## SiO2 (amorphous, 4.1 surface OH per nm²), surface O atom (bonded to H and Si, and to Hf of the adsorbate; 0.6 Å below the adsorbate-free surface's top heavy atom) beside the adsorbed product of the step O-H* + (O)2Hf(NEtMe)2* → (O)3Hf(NEtMe)* + HNEtMe (earlier: Hf(NEtMe)4 binds at O-H and loses NEtMe as HNEtMe, then the grafted group loses NEtMe as HNEtMe to another O-H), areal coverage of 0.69 per square nanometer
HSE06 ΔSCF on r²SCAN+rVV10 geometries results
remark: its lab check passed, but had no case like this; one small patch, and a learned potential made the glass; the surface is metastable, as it has a lower form; the product may have lower forms
O 1s core ionization energy (relative to the vacuum level of the surface with no adsorbate, calibrated using one experimental peak): 539.32 eV
O 1s binding energy shift relative to the substrate peak: 1.15 eV

## gaseous MnO2F, name: fluorodioxomanganese
binary-encounter-Bethe (BEB) theory on Hartree-Fock orbitals with an ωB97M-V threshold results
remark: not checked against measurements; its ionization threshold is unsure; Hartree-Fock's electronic state may differ from DFT's; a ground state's spin is unsure
k_ion (Maxwellian electrons, k_BT = 2 eV): 1.8e-17 m³/s
k_ion (Maxwellian electrons, k_BT = 3 eV): 2.7e-16 m³/s
k_ion (Maxwellian electrons, k_BT = 5 eV): 3e-15 m³/s
k_ion (Maxwellian electrons, k_BT = 10 eV): 2.3e-14 m³/s

## two-atom system of uncharged Ti and Mo in free space, most stable electronic state found, E = 0 for the dissociated atoms
scalar-relativistic r²SCAN results
remark: not checked against measurements; r2SCAN's free Ti atom has a configuration that isn't the lowest in CCSD(T)
interaction energy ΔE_int at 0.9 Å: 173.1 eV
interaction energy ΔE_int at 1 Å: 101.7 eV
interaction energy ΔE_int at 1.1 Å: 59.82 eV
interaction energy ΔE_int at 1.2 Å: 34.40 eV
interaction energy ΔE_int at 1.3 Å: 18.72 eV
interaction energy ΔE_int at 1.4 Å: 9.222 eV

## amorphous In-Ga-O with In:Ga = 1:1, O atom (neighbours Ga at 1.88 Å (which has 4 O), In at 2.21 Å (6 O), In at 2.22 Å (6 O), In at 2.36 Å (6 O)), no defects, quench #3, broadening = 1 eV, energy calibrated to expt. ZnO peak
LAK with a full core hole on r²SCAN geometries results
remark: such values missed their lab check; a learned potential made the glass
O K-edge absorption onset at a cross section of 0.25 Mb: 532.52 eV
O K-edge XAS centroid (528–548 eV): 537.95 eV
position of the 1st of 2 absorption peaks at the O K edge: 534.5 eV
E_peak (O K-edge XAS, 2nd of 2 peaks): 537.0 eV

## amorphous H12Si108 (a-Si:H, 10 at.% H), one HCl molecule, lowest-energy site in one cell, centered 2.38 Å from the nearest atom of the pristine glass, shortest contact H–Si 2.23 Å
r²SCAN+rVV10 results
remark: not checked against measurements; a learned potential made the glass; for the intact gas, which may also react with the glass
E_sol (vs. free gas, < 0 if bound): -0.17 eV
E_sol(with ZPE) − E_sol(without ZPE): 0.02 eV

## trigonal BaGa2H2 in P-3m1, r2SCAN-optimized geometry
LAK results
remark: its Fermi surface is small, so slight doping could change this greatly
Fermi velocity averaged over the Fermi surface: 5.04 ×10⁵ m/s

## hydrogenated amorphous silicon carbide (a-SiC:H, 42 at.% H, Si40C44H60 cell), reaction Si-Si + H2O → Si-OH + H-Si of one molecule with one Si-Si bond, at one 2.49 Å bond picked for a low product, with the attacked Si bonded to 1 H, 2 C and 1 Si, and the leaving Si to 3 C and 1 Si at angles of 98°, 107° and 135° to the bond, with the molecule beside it, before it reacts
r²SCAN+rVV10 results
remark: the glass is a bond-switching model
internuclear distance r(Si–Si), attacked atom to leaving atom: 2.48 Å
Si–O distance (attacked atom to the molecule's O): 5.15 Å
d(O_molecule–H_transferred): 0.97 Å
leaving Si–transferred H separation: 5.96 Å

## amorphous In2O3, O atom (bonded to 3 In; 2.56 Å from the defect) at an O vacancy holding one H (charge +1; as H on metal; the missing O was bonded to 4 In; nearest metals In at 2.0 Å, In at 2.1 Å, In at 2.4 Å, In at 2.4 Å and In at 3.7 Å)
DFT-r2SCAN results
remark: not checked against measurements; a learned potential made the glass; without the cell's charged background, about 0.2 eV higher per unit of positive charge; with the core hole its sign may differ
initial-state ΔBE(O 1s) vs. the O mean in the defect-free film: 0.27 eV
initial-state O 1s core-level binding energy shift relative to the same atom in the defect-free structure: 0.30 eV